Simulation summary

We ran r²SCAN+rVV10 on BaPbRuSnO6 (I-4) (remark: doubtful: it includes the strain energy of another functional's geometry) and found that its enthalpy of mixing ΔH_mix from the I4/m end members Pb2RuSnO6 and Ba2RuSnO6 is 2.948 meV/atom.